Calculated properties

Formula, System, Theory, Remark, Intensity-weighted ⟨ν̃_harm⟩ [1/cm]
α-quartz SiO2(0001) with 9.7 geminal SiOH/nm², "band of the bend of OH bonded to Si (3 modes per cell) at the reacting site before the step O-H* + SiMe3(NMe2) → O-SiMe3* + HNMe2, cell area 1.4 nm²", rev-vdW-DF2, such values missed their lab check in r2SCAN+rVV10, 1038